Simulation summary

r2SCAN+rVV10 with HSE06 band edges gives an interstitial argon atom (Ar<sub>i</sub>) in monoclinic As<sub>2</sub>Se<sub>3</sub> (P2<sub>1</sub>/c, No. 14) (remark: the carriers may be the host's own; a lower state may be missing) a lowest stable net charge of -2 e.
PBEsol on r2SCAN geometries predicts that Ir migration by the vacancy mechanism in CuAl2 (I4/mcm) (starting from Ir on Al's site and a vacancy of Al, whose lowest pair has Ir moved to Cu's site) (remark: not checked against measurements; a lower, disordered structure isn't counted; the host rearranges differently round the pair and the lone vacancy) has an E<sub>b</sub>(solute–vacancy), with E<sub>b</sub> > 0 for attraction of 0.31 eV.
PBEsol on HSE06 geometries predicts that a nitrogen–nitrogen defect pair (N<sub>O</sub>–N<sub>O</sub>) in ordered Hf<sub>0.5</sub>Zr<sub>0.5</sub>O<sub>2</sub> (Pc, No. 7) (polar orthorhombic phase, Hf and Zr in alternate (001) planes, charge +1, spin 1/2, on the O site with 1 Hf and 2 Zr at a mean 2.11 Å and the O site with 1 Hf and 2 Zr at a mean 2.11 Å, about C1 symmetry, nucleus: Zr with 6 O at 2.11 to 2.34 Å and 1 N at 2.19 Å, 3.03 Å from the atom with the most spin) (remark: the isotropic part is numerically unsure by about 3 MHz; the isotropic part lacks core polarization) has an a<sub>iso</sub>(⁹¹Zr) of -58.1 MHz.
r2SCAN+rVV10 predicts that N<sub>2</sub>H<sub>4</sub> adsorbed on the clean Ni(111) surface (molecular adsorption, coverage 1.20 nm⁻²) (remark: this method missed its lab check) has an adsorption energy (negative if bound) of -1.46 eV.
HSE06+D3(BJ) predicts that H_i near the a-SiO<sub>2</sub>/1L-MoS<sub>2</sub> interface (at a depth of 0.4 Å inside the single-layer MoS<sub>2</sub> measured from interface 1, with 1 O bond(s) in the +1 charge state and 1 S bond(s) in the -1 charge state) (remark: one site in one model) has a net spin magnetic moment in charge state -1 of 0.00 Bohr magnetons, a shortest bond length of the H atom, to S, charge state -1 of 1.395 angstrom and a q<sub>IAO</sub>(H), charge state -1 of 0.02 e.
DD-r2SCAN gives aluminum-vacancy-assisted migration of aluminum-site lanthanum in zinc-blende AlAs (F-43m, No. 216) (path: the lowest for long-range travel, charge -3) (remark: not checked against measurements) a minimum eigenvalue of ΔP<sub>ij</sub> = P<sub>ij</sub>(saddle) − ⟨P<sub>ij</sub>(ground state)⟩, averaged over orientations, P being the elastic dipole tensor (positive for expansion) of -12.7 eV, a ΔP<sub>2</sub> (ΔP<sub>1</sub> ≤ ΔP<sub>2</sub> ≤ ΔP<sub>3</sub>), principal values of the saddle-point elastic dipole minus the orientation-averaged ground-state dipole, positive = expansive of 1.5 eV and a ΔP<sub>max</sub>, largest principal elastic dipole of the transition state after subtracting the orientation-averaged ground-state dipole (positive for dilatation of the crystal) of 3.0 eV.
transition-state theory on PBEsol with r2SCAN+rVV10's prefactor gives an isolated S adatom on W(100) (remark: the same calculation in r2SCAN+rVV10 missed its lab check on barriers) a hopping rate per path in the second easiest direction at 25 °C of 0.0024 s⁻¹, a hopping rate per path in the second easiest direction at 100 °C of 2.9 s⁻¹, a hopping rate per path in the second easiest direction at 250 °C of 9500 s⁻¹ and a hopping rate per path in the second easiest direction at 400 °C of 850000 s⁻¹.
rev-vdW-DF2 gives the reaction Hf(N(CH3)2)3(NH3)(Cp)* → Hf(N(CH3)2)2(NH3)(Cp)* + N(CH3)2* on Hf/N-terminated HfN(100) (remark: this method missed its lab check) an E<sub>TS</sub> − E<sub>IS</sub>, with the adsorbed reactant as initial state of 0.71 eV.